revPBE gives the molybdenum cobalt boride MoCo<sub>2</sub>B<sub>4</sub> [Immm] a N(E) within ~0.2 eV of E<sub>F</sub> of 0.277 states/eV per atom.

r2SCAN predicts that a two-dimensional structure of orthorhombic arsenic (5 layers) has a N(E) within ~0.2 eV of E<sub>F</sub> of 0.054 states/eV per atom.

PBE gives the (110) surface of Li2PtSb [F-43m] (13.5 Å film) a N(E) within ~0.2 eV of E<sub>F</sub> of 0.342 states/eV per atom.

r2SCAN predicts that Ag (metallic silver) has a N(E) within ~0.2 eV of E<sub>F</sub> of 0.243 states/eV per atom and a mean Fermi velocity ⟨v<sub>F</sub>⟩ of 15.13 10⁵ m/s.

r2SCAN gives the (100) surface of ThOs2Si2 [I4/mmm] (6.3 Å film) a N(E) within ~0.2 eV of E<sub>F</sub> of 0.808 states/eV per atom.

PBEsol predicts that TaNb3N4 [Imm2] has a N(E) within ~0.2 eV of E<sub>F</sub> of 0.097 states/eV per atom.

r2SCAN+rVV10 gives the (11-20) surface of Ni<sub>3</sub>Cu<sub>3</sub>Al<sub>2</sub> intermetallic [R-3m] (6.1 Å film) a N(E) within ~0.2 eV of E<sub>F</sub> of 0.564 states/eV per atom.

PBE predicts that the (100) surface of WMo [Cmmm] (6.3 Å film) has a N(E) within ~0.2 eV of E<sub>F</sub> of 1.219 states/eV per atom.

PBEsol predicts that a (100) film of FeCo2Ni2 (about 11 Å thick (on the ordered crystal's own axes), with Pt for the outermost Co) has a N(E) within ~0.2 eV of E<sub>F</sub> of 1.170 states/eV per atom, a spin polarization ratio near the Fermi energy of -57.90 % and a maximum local spin moment of 2.704 μ_B.

PBEsol predicts that a (110) film of ScInN2 (about 9 Å thick ({100} on the underlying cubic axes), with Ga for the outermost Sc) has a N(E) within ~0.2 eV of E<sub>F</sub> of 0.071 states/eV per atom.

r2SCAN gives Zr<sub>5</sub>C<sub>2</sub>N<sub>3</sub> (100) [C2/m] (14.6 Å film) a N(E) within ~0.2 eV of E<sub>F</sub> of 0.237 states/eV per atom.

PBE predicts that the (110) surface of Ti<sub>2</sub>MnCo intermetallic [P4/mmm] (4.2 Å film) (remark: doubtful) has a N(E) within ~0.2 eV of E<sub>F</sub> of 1.420 states/eV per atom.

r2SCAN gives the (100) surface of TiW intermetallic [Cmmm] (6.3 Å film) a N(E) within ~0.2 eV of E<sub>F</sub> of 1.552 states/eV per atom.

r2SCAN gives the (001) surface of Zr<sub>2</sub>Ag intermetallic [I4/mmm] (6.0 Å film) a N(E) within ~0.2 eV of E<sub>F</sub> of 1.788 states/eV per atom.

PBE+D3(BJ) gives a sheet of ZrMoS4 [Pmma] (1 layer) a N(E) within ~0.2 eV of E<sub>F</sub> of 0.577 states/eV per atom.

PBE predicts that the (100) surface of IrCuAl<sub>4</sub> intermetallic [I422] (6.1 Å film) has a N(E) within ~0.2 eV of E<sub>F</sub> of 0.400 states/eV per atom.

LDA+SOC gives CuAu-type NaBi (101) (8.5 Å film) a N(E) within ~0.2 eV of E<sub>F</sub> of 0.398 states/eV per atom.

PBEsol+U predicts that the (001) surface of NiO [Fm-3m] (10.2 Å film) (remark: doubtful) has a N(E) within ~0.2 eV of E<sub>F</sub> of 0.791 states/eV per atom.

vdW-DF-cx gives fcc cobalt metal (001) (8.7 Å film) a N(E) within ~0.2 eV of E<sub>F</sub> of 1.213 states/eV per atom, a spin polarization ratio near the Fermi energy of -74.82 % and a maximum local spin moment of 1.819 μ_B.

PBE gives a thin film exposing the (100) face of Pt<sub>2</sub>Pd<sub>3</sub> intermetallic (about 8 Å thick ({211} on the underlying cubic axes), with Ni for the outermost Pd) a N(E) within ~0.2 eV of E<sub>F</sub> of 1.742 states/eV per atom, a spin polarization ratio near the Fermi energy of -37.67 % and a maximum local spin moment of 0.919 μ_B.

PBE gives a thin film exposing the (010) face of Ta<sub>2</sub>O<sub>5</sub> (ditantalum pentoxide) (about 13 Å thick, with Se for the outermost O) a N(E) within ~0.2 eV of E<sub>F</sub> of 0.387 states/eV per atom.

LDA (VWN) gives Ag<sub>3</sub>In intermetallic [P-6m2] (remark: doubtful) a N(E) within ~0.2 eV of E<sub>F</sub> of 0.309 states/eV per atom and a mean Fermi velocity ⟨v<sub>F</sub>⟩ of 9.578 10⁵ m/s.

PBEsol predicts that a thin film exposing the (010) face of WRe intermetallic (about 9 Å thick ({110} on the underlying cubic axes)) has a N(E) within ~0.2 eV of E<sub>F</sub> of 1.066 states/eV per atom.

PBE predicts that rhombohedral elemental bismuth (11-20) [R-3m] (13.7 Å film) has a N(E) within ~0.2 eV of E<sub>F</sub> of 0.308 states/eV per atom.

PBEsol predicts that the (100) surface of La<sub>3</sub>Sc intermetallic [Imm2] (3.6 Å film) has a N(E) within ~0.2 eV of E<sub>F</sub> of 2.823 states/eV per atom.

PBEsol predicts that L12 Pd<sub>3</sub>Fe (111) [Pm-3m] (6.6 Å film) (remark: doubtful) has a N(E) within ~0.2 eV of E<sub>F</sub> of 1.038 states/eV per atom and a spin polarization ratio near the Fermi energy of -33.98 %.

r2SCAN predicts that Cu2Sb-type dimanganese arsenide (001) (6.3 Å film) has a N(E) within ~0.2 eV of E<sub>F</sub> of 0.555 states/eV per atom, a spin polarization ratio near the Fermi energy of 31.71 % and a maximum local spin moment of 3.865 μ_B.

PW91 gives MgIn intermetallic [P4/mmm] a N(E) within ~0.2 eV of E<sub>F</sub> of 0.406 states/eV per atom and a mean Fermi velocity ⟨v<sub>F</sub>⟩ of 12.53 10⁵ m/s.

PBEsol predicts that C38-type manganese aluminum germanide (001) (17.5 Å film) has a N(E) within ~0.2 eV of E<sub>F</sub> of 0.514 states/eV per atom and a maximum local spin moment of 1.992 μ_B.

optB88-vdW gives the (11-20) surface of TaNbCN [R3m] (4.7 Å film) a N(E) within ~0.2 eV of E<sub>F</sub> of 0.635 states/eV per atom.

PBE gives the (110) surface of Ni<sub>2</sub>MnFe intermetallic [P4/mmm] (5.6 Å film) (remark: doubtful) a N(E) within ~0.2 eV of E<sub>F</sub> of 0.893 states/eV per atom and a spin polarization ratio near the Fermi energy of -50.35 %.

As measured, Fe0.5Co0.5 (alloy) has an ordered moment of 2.9 μB (for Fe, neutron diffraction). PBE gives CoFe intermetallic [Imma] a N(E) within ~0.2 eV of E<sub>F</sub> of 0.683 states/eV per atom, a mean Fermi velocity ⟨v<sub>F</sub>⟩ of 3.861 10⁵ m/s, a spin polarization ratio near the Fermi energy of -57.94 % and a maximum local spin moment of 2.612 μ_B.